Within r²SCAN+rVV10, the reaction Ru(tmm)(CO)3 → Ru(tmm)(CO)2* + CO* (Ru(tmm)(CO)3 = tricarbonyl(trimethylenemethane)ruthenium) on Ru(0001)-(2×2)-O (0.25 ML, hcp sites) (A = 1.01 nm² per cell) is found to have a Bader charge on the reacting C atom in the transition state of 0.75 e.